compound & symmetry & case & theory & result & measured \\
\hline
BiAlSc$_{2}$O$_{6}$ & R3, #146 & (0001)-plane biaxial strain: -2% & DFT (PBEsol) & cell length a 5.277 Å; lattice parameter c 13.97 Å; D$_{calc}$ 6.237 g/cm3; average nearest-neighbor distance 1.990 Å; minimum distance from Bi to its nearest neighbors 2.293 Å; maximum distance from Bi to its first-shell neighbors 2.438 Å & - \\
Lu2Ni12P7 & P-6 & +3% biaxial strain in the (0001) plane & DFT (PBEsol) & cell length a 9.182 Å; lattice parameter c 3.490 Å; D$_{calc}$ 8.282 g/cm3; average nearest-neighbor distance 2.299 Å; minimum distance from Lu to its nearest neighbors 2.817 Å; maximum distance from Lu to its first-shell neighbors 3.274 Å & - \\
GeSi$_{2}$ & P$\bar{3}$m1, #164 & - & r2SCAN meta-GGA & cell length a 3.897 Å; lattice parameter c 9.551 Å; D$_{calc}$ 3.405 g/cm3; average nearest-neighbor distance 2.378 Å & - \\
manganomanganic oxide & Fdd2, #43 & - & DFT (PBEsol) & cell length a 8.125 Å; unit-cell edge length b 9.305 Å; lattice parameter c 7.982 Å; D$_{calc}$ 5.037 g/cm3; average nearest-neighbor distance 1.909 Å; minimum distance from Mn to its nearest neighbors 1.892 Å & Mn3O4 (hausmannite, I41/amd): density = 4.8 g/cm³ \\
FeCuOTe & P4/nmm, #129 & - & rev-vdW-DF2 & cell length a 3.879 Å; lattice parameter c 9.550 Å; D$_{calc}$ 6.077 g/cm3; average nearest-neighbor distance 2.287 Å; minimum distance from Cu to its nearest neighbors 2.622 Å; maximum distance from Cu to its first-shell neighbors 2.743 Å & - \\
Bi$_{2}$MnSe$_{2}$Te$_{2}$ & R3m, #160 & - & rev-vdW-DF2 & cell length a 4.195 Å; lattice parameter c 39.58 Å; D$_{calc}$ 7.318 g/cm3; average nearest-neighbor distance 2.887 Å; minimum distance from Te to its nearest neighbors 2.916 Å; maximum distance from Te to its first-shell neighbors 3.249 Å & - \\
Ti$_{2}$NF$_{2}$Br & Pmmm, #47 & - & DFT (PBEsol) & cell length a 3.105 Å; unit-cell edge length b 3.893 Å; lattice parameter c 6.977 Å; D$_{calc}$ 4.482 g/cm3; average nearest-neighbor distance 2.093 Å & - \\
Al$_{2}$YLaO$_{6}$ & P4/mmm, #123 & - & DFT (PBE) & cell length a 5.333 Å; lattice parameter c 3.761 Å; D$_{calc}$ 5.864 g/cm3; average nearest-neighbor distance 2.037 Å; minimum distance from La to its nearest neighbors 2.666 Å; maximum distance from La to its first-shell neighbors 2.688 Å & - \\